First-principles data

At the r2SCAN meta-GGA level, ScPt5In2 (I4/mmm) shows a volume of 17 Å³ per atom.